{"formula": "amorphous gallium-zinc oxide (1:1 Ga:Zn)", "case": "O atom (bonded to 3 Ga at 1.86 to 2.03 Å), defect-free, quenched sample 8", "xc": "HSE06 on r2SCAN geometries", "remark": "such values missed their lab check; a learned potential made the glass; the sign means little, as η is near 1", "¹⁷O quadrupole coupling C_Q (eQV_zz/h) [MHz]": 5.21}
{"formula": "amorphous In-Ga oxide (In:Ga = 2:1)", "case": "O atom (bonded to 2 In and 1 Ga; 2.79 Å from the defect) at an O vacancy (charge 0; the missing O was bonded to 2 In and 1 Ga; nearest metals Ga at 1.5 Å, In at 1.9 Å, In at 2.4 Å, In at 3.2 Å and Ga at 3.3 Å)", "xc": "LAK on r2SCAN geometries", "remark": "such values missed their lab check; a learned potential made the glass", "¹⁷O quadrupole coupling C_Q (eQV_zz/h) [MHz]": 5.06}
{"formula": "amorphous In-Ga-Zn oxide (In:Ga:Zn = 2:3:1)", "case": "O atom (bonded to 3 In and 1 Ga; 3.52 Å from the defect) at an O vacancy holding one H (charge -1; as H on metal; the missing O was bonded to 1 In and 2 Ga; nearest metals In at 1.8 Å, Ga at 1.8 Å, Ga at 2.4 Å, Zn at 2.8 Å and In at 2.9 Å)", "xc": "LAK on r2SCAN geometries", "remark": "such values missed their lab check; a learned potential made the glass; metals trap two of the electrons, and in HSE06 such forms are almost never as stable as charge +1", "¹⁷O quadrupole coupling C_Q (eQV_zz/h) [MHz]": 2.59}
{"formula": "amorphous indium-gallium oxide (1:5 In:Ga)", "case": "O atom (bonded to 3 Ga at 1.85 to 1.90 Å) (the 2nd highest in coupling of 3 such), defect-free, quenched sample 7", "xc": "r²SCAN", "remark": "such values missed their lab check; a learned potential made the glass", "¹⁷O quadrupole coupling C_Q (eQV_zz/h) [MHz]": 5.88, "quadrupolar asymmetry parameter ηQ": 0.39}
{"formula": "amorphous gallium-zinc oxide (5:1 Ga:Zn)", "case": "O atom (bonded to 2 Ga and 1 Zn at 1.82 to 2.05 Å), defect-free, quenched sample 4", "xc": "r²SCAN", "remark": "such values missed their lab check; a learned potential made the glass", "¹⁷O quadrupole coupling C_Q (eQV_zz/h) [MHz]": 5.56, "quadrupolar asymmetry parameter ηQ": 0.65}
{"formula": "a-InGaZnO4 (low density, 5.24 g/cc)", "case": "O atom (bonded to 2 In and 1 Zn; 3.96 Å from the defect) at interstitial H (charge +1; as a hydroxyl; nearest metals Zn at 2.4 Å, Zn at 2.4 Å, Zn at 2.7 Å, In at 2.8 Å and Ga at 2.9 Å)", "xc": "LAK on r2SCAN geometries", "remark": "such values missed their lab check; a learned potential made the glass; includes a lasting rearrangement of the glass", "¹⁷O quadrupole coupling C_Q (eQV_zz/h) [MHz]": 3.23}
{"formula": "amorphous indium-gallium oxide (3:1 In:Ga)", "case": "O atom (bonded to 3 In and 1 Ga; 3.04 Å from the defect) at interstitial H (charge -1; as a hydroxyl; nearest metals Ga at 2.4 Å, In at 2.6 Å, In at 2.7 Å, In at 2.8 Å and In at 2.9 Å)", "xc": "r²SCAN", "remark": "such values missed their lab check; a learned potential made the glass; metals trap two of the electrons, and in HSE06 such forms are almost never as stable as charge +1; includes a lasting rearrangement of the glass", "¹⁷O quadrupole coupling C_Q (eQV_zz/h) [MHz]": -2.74, "quadrupolar asymmetry parameter ηQ": 0.32}
{"formula": "amorphous In-Ga-Zn oxide (In:Ga:Zn = 3:1:1)", "case": "O atom (bonded to 2 In and 1 Ga; 2.77 Å from the defect) at an O vacancy (charge 0; the missing O was bonded to 3 In and 1 Zn; nearest metals In at 1.8 Å, In at 2.1 Å, Zn at 2.4 Å, In at 2.4 Å and Ga at 2.9 Å)", "xc": "LAK on r2SCAN geometries", "remark": "such values missed their lab check; a learned potential made the glass", "¹⁷O quadrupole coupling C_Q (eQV_zz/h) [MHz]": 5.10}
{"formula": "a-InGaZnO (In:Ga:Zn = 2:1:1)", "case": "O atom (bonded to 3 In and 1 Ga; 2.56 Å from the defect) at interstitial H (charge +1; as a hydroxyl; nearest metals In at 2.5 Å, In at 2.5 Å, Ga at 2.5 Å, Ga at 2.5 Å and In at 2.9 Å)", "xc": "r²SCAN", "remark": "such values missed their lab check; a learned potential made the glass", "¹⁷O quadrupole coupling C_Q (eQV_zz/h) [MHz]": 1.99, "quadrupolar asymmetry parameter ηQ": 0.68}
{"formula": "a-InGaZnO (In:Ga:Zn = 3:2:1)", "case": "O atom (bonded to 2 In, 1 Ga and 1 Zn; 3.54 Å from the defect) at an O vacancy (charge 0; the missing O was bonded to 2 In, 1 Ga and 1 Zn; nearest metals In at 1.7 Å, Ga at 1.8 Å, Zn at 2.2 Å, In at 2.4 Å and In at 3.4 Å)", "xc": "r²SCAN", "remark": "such values missed their lab check; a learned potential made the glass", "¹⁷O quadrupole coupling C_Q (eQV_zz/h) [MHz]": 2.67, "quadrupolar asymmetry parameter ηQ": 0.18}
{"formula": "amorphous indium-zinc oxide (1:2 In:Zn)", "case": "O atom (bonded to 2 In and 1 Zn; 3.36 Å from the defect) at interstitial H (charge +1; as a hydroxyl; nearest metals Zn at 2.3 Å, Zn at 2.5 Å, In at 2.7 Å, In at 2.7 Å and In at 2.7 Å)", "xc": "r²SCAN", "remark": "such values missed their lab check; a learned potential made the glass", "¹⁷O quadrupole coupling C_Q (eQV_zz/h) [MHz]": 2.82, "quadrupolar asymmetry parameter ηQ": 0.31}
{"formula": "a-InGaZnO (In:Ga:Zn = 1:3:6)", "case": "O atom (bonded to 5 Zn at 1.87 to 2.22 Å), defect-free, quenched sample 7", "xc": "HSE06 on r2SCAN geometries", "remark": "such values missed their lab check; a learned potential made the glass", "¹⁷O quadrupole coupling C_Q (eQV_zz/h) [MHz]": 3.62}
{"formula": "amorphous gallium-zinc oxide (1:2 Ga:Zn)", "case": "O atom (bonded to 1 Ga and 3 Zn at 1.93 to 2.04 Å), defect-free, quenched sample 5", "xc": "HSE06 on r2SCAN geometries", "remark": "such values missed their lab check; a learned potential made the glass", "¹⁷O quadrupole coupling C_Q (eQV_zz/h) [MHz]": -2.15}
{"formula": "a-InGaZnO (In:Ga:Zn = 3:1:2)", "case": "O atom (bonded to 4 In and 1 Zn; to 3 In and 1 Zn without the defect; 2.88 Å from the defect) at an O vacancy (charge +2; the missing O was bonded to 2 In and 1 Zn; nearest metals Zn at 2.2 Å, In at 2.3 Å, In at 2.4 Å, Zn at 2.7 Å and In at 3.0 Å)", "xc": "HSE06 on r2SCAN geometries", "remark": "such values missed their lab check; a learned potential made the glass; includes a lasting rearrangement of the glass", "¹⁷O quadrupole coupling C_Q (eQV_zz/h) [MHz]": 2.23}
{"formula": "amorphous indium-gallium oxide (1:2 In:Ga)", "case": "O atom (bonded to 3 Ga at 1.89 to 1.90 Å), defect-free, quenched sample 6", "xc": "HSE06 on r2SCAN geometries", "remark": "such values missed their lab check; a learned potential made the glass", "¹⁷O quadrupole coupling C_Q (eQV_zz/h) [MHz]": 6.19}
{"formula": "amorphous In-Ga-Zn oxide (In:Ga:Zn = 2:1:3)", "case": "O atom (bonded to 1 In, 1 Ga and 1 Zn; 3.96 Å from the defect) at interstitial H (charge +1; as a hydroxyl; nearest metals Zn at 2.4 Å, Zn at 2.5 Å, Zn at 2.6 Å, Ga at 2.9 Å and Zn at 3.2 Å)", "xc": "r²SCAN", "remark": "such values missed their lab check; a learned potential made the glass; includes a lasting rearrangement of the glass", "¹⁷O quadrupole coupling C_Q (eQV_zz/h) [MHz]": 5.95, "quadrupolar asymmetry parameter ηQ": 0.72}
{"formula": "amorphous In-Ga oxide (In:Ga = 1:1)", "case": "O atom (bonded to 2 In and 2 Ga; 3.56 Å from the defect) at an O vacancy holding one H (charge -1; as H on metal; the missing O was bonded to 3 In and 1 Ga; nearest metals Ga at 1.7 Å, In at 2.0 Å, In at 2.4 Å, In at 2.7 Å and In at 2.9 Å)", "xc": "r²SCAN", "remark": "such values missed their lab check; a learned potential made the glass; the structure isn't a minimum in HSE06; it may ionize in a larger cell; metals trap two of the electrons, and in HSE06 such forms are almost never as stable as charge +1; the sign means little, as η is near 1", "¹⁷O quadrupole coupling C_Q (eQV_zz/h) [MHz]": 1.94, "quadrupolar asymmetry parameter ηQ": 1}
{"formula": "a-InGaZnO (In:Ga:Zn = 2:1:2)", "case": "O atom (bonded to 1 In, 2 Ga and 1 Zn; 3.71 Å from the defect) at interstitial H (charge +1; as a hydroxyl; nearest metals Ga at 2.5 Å, Ga at 2.5 Å, Zn at 2.6 Å, In at 2.7 Å and In at 2.7 Å)", "xc": "r²SCAN", "remark": "such values missed their lab check; a learned potential made the glass; includes a lasting rearrangement of the glass", "¹⁷O quadrupole coupling C_Q (eQV_zz/h) [MHz]": -1.99, "quadrupolar asymmetry parameter ηQ": 0.54}
{"formula": "amorphous In-Zn oxide (In:Zn = 2:1)", "case": "O atom (bonded to 3 In and 1 Zn; 3.99 Å from the defect) at interstitial H (charge -1; as H on metal; nearest metals In at 1.9 Å, In at 1.9 Å, In at 2.5 Å, In at 3.1 Å and In at 3.4 Å)", "xc": "LAK on r2SCAN geometries", "remark": "such values missed their lab check; a learned potential made the glass; the structure isn't a minimum in HSE06; usually not the lowest form at this charge; includes a lasting rearrangement of the glass; the sign means little, as η is near 1", "¹⁷O quadrupole coupling C_Q (eQV_zz/h) [MHz]": 2.41}
{"formula": "Ga2O3 (amorphous)", "case": "O atom (bonded to 4 Ga; to 3 Ga without the defect; 2.78 Å from the defect) at an O vacancy (charge +2; the missing O was bonded to 3 Ga; nearest metals Ga at 1.9 Å, Ga at 2.2 Å, Ga at 2.9 Å, Ga at 3.0 Å and Ga at 3.2 Å)", "xc": "LAK on r2SCAN geometries", "remark": "such values missed their lab check; a learned potential made the glass; includes a lasting rearrangement of the glass", "¹⁷O quadrupole coupling C_Q (eQV_zz/h) [MHz]": 3.53}
{"formula": "a-InGaZnO (In:Ga:Zn = 1:3:2)", "case": "O atom (bonded to 2 Ga and 1 Zn; 3.27 Å from the defect) at interstitial H (charge -1; as a hydroxyl; nearest metals Ga at 2.5 Å, Zn at 2.5 Å, Zn at 2.6 Å, Ga at 2.7 Å and In at 2.9 Å)", "xc": "r²SCAN", "remark": "such values missed their lab check; a learned potential made the glass; metals trap two of the electrons, and in HSE06 such forms are almost never as stable as charge +1; includes a lasting rearrangement of the glass; the sign means little, as η is near 1", "¹⁷O quadrupole coupling C_Q (eQV_zz/h) [MHz]": -2.38, "quadrupolar asymmetry parameter ηQ": 0.98}
{"formula": "amorphous indium-zinc oxide (1:5 In:Zn)", "case": "O atom (bonded to 3 In and 1 Zn at 1.98 to 2.30 Å), defect-free, quenched sample 4", "xc": "r²SCAN", "remark": "such values missed their lab check; a learned potential made the glass", "¹⁷O quadrupole coupling C_Q (eQV_zz/h) [MHz]": 3.32, "quadrupolar asymmetry parameter ηQ": 0.21}
{"formula": "amorphous In-Ga-Zn oxide (In:Ga:Zn = 1:4:1)", "case": "O atom (bonded to 1 In and 3 Ga at 1.93 to 2.19 Å), defect-free, quenched sample 5", "xc": "r²SCAN", "remark": "such values missed their lab check; a learned potential made the glass", "¹⁷O quadrupole coupling C_Q (eQV_zz/h) [MHz]": 1.53, "quadrupolar asymmetry parameter ηQ": 0.50}
{"formula": "a-InGaZnO (In:Ga:Zn = 10:1:1)", "case": "O atom (bonded to 3 In; to 2 In and 1 Ga without the defect; 3.82 Å from the defect) at interstitial H (charge +1; as a hydroxyl; nearest metals In at 2.5 Å, In at 2.6 Å, In at 2.6 Å, In at 2.8 Å and In at 3.1 Å)", "xc": "LAK on r2SCAN geometries", "remark": "such values missed their lab check; a learned potential made the glass; includes a lasting rearrangement of the glass", "¹⁷O quadrupole coupling C_Q (eQV_zz/h) [MHz]": -4.84}